tungsten monocarbide (WC) (space group Pm-3m, No. 221), (111) surface plane | r2SCAN | γ_surf: 0.60 J m⁻² [measured: WC (P-6m2): mean surface energy = 2.8 J/m²]
GaGd2Hf3N3 (space group C2/m, No. 12), (001) surface plane | r2SCAN | γ_surf: 1.64 J m⁻²
CoFe2 (space group P-3m1, No. 164), (0001) surface plane | r2SCAN | γ_surf: 2.84 J m⁻²
Mo2RuTi2 (space group I4/mmm, No. 139), (112) surface plane | r2SCAN | γ_surf: 2.97 J m⁻²
Tl2ScSbSe4 (space group R-3m), (0001) surface | r²SCAN+rVV10 (remark: may be polar) | γ_surf: 0.63 J m⁻²
byströmite (magnesium antimonate), (201) surface plane | r²SCAN+rVV10 | γ_surf: 1.80 J m⁻²
Mo4P5 (space group I4_1md, No. 109), (001) surface plane | r2SCAN | γ_surf: 0.44 J m⁻²
Ta3NbN4 (space group P-62m), (21-30) surface | r2SCAN | γ_surf: 3.02 J m⁻²
B4HfW2 (space group Immm, No. 71), (114) surface plane | r2SCAN | γ_surf: 2.77 J m⁻²
Ba6Lu2O18Ta3Tl (space group C2/m, No. 12), (11-6) surface plane | r2SCAN | γ_surf: 1.24 J m⁻²
Ba9O2Pd6 (space group R-3, No. 148), (10-11) surface plane | r2SCAN | γ_surf: 0.45 J m⁻²
AlFe3Rh2 (space group P4/mmm, No. 123), (101) surface plane | r2SCAN | γ_surf: 2.62 J m⁻²
copper aluminum dioxide (CuAlO2) (space group Pna2_1, No. 33), (010) surface plane | r2SCAN (remark: perhaps lowered by a distortion) | γ_surf: 1.25 J m⁻²
SiS2 (space group Pn-3m), (110) surface | r2SCAN | γ_surf: 0.03 J m⁻²
LiO32Sr15 (space group Cm, No. 8), (001) surface plane | r2SCAN | γ_surf: 0.32 J m⁻²
CuLa2NbO6 (space group P2_1/c, No. 14), (100) surface plane | r2SCAN | γ_surf: 0.81 J m⁻²
Ca3ORu (space group Pm-3m, No. 221), (221) surface plane | r2SCAN | γ_surf: 0.93 J m⁻²
Hf15O32W (space group P1, No. 1), (20-1) surface plane | r2SCAN | γ_surf: 1.55 J m⁻²
CrTi2N3 (space group I4/mmm), (001) surface | r2SCAN | γ_surf: 1.19 J m⁻²
η-Cr3OTi3, (211) surface plane, no spin | PBEsol | γ_surf: 2.91 J m⁻²
bismuth tetratitanate (Bi2Ti4O11) (space group C2/c, No. 15), (11-1) surface plane | r2SCAN (remark: perhaps lowered by a distortion) | γ_surf: 0.67 J m⁻²
F7LuZr (space group P2_1, No. 4), (001) surface plane | r2SCAN | γ_surf: 0.30 J m⁻²
Co4Fe4Ti (space group I4/mmm, No. 139), (411) surface plane | r2SCAN | γ_surf: 2.67 J m⁻²
yttrium monosilicide (YSi) (space group Fm-3m, No. 225), (311) surface plane | r²SCAN+rVV10 (remark: perhaps lowered by a distortion) | γ_surf: 0.83 J m⁻²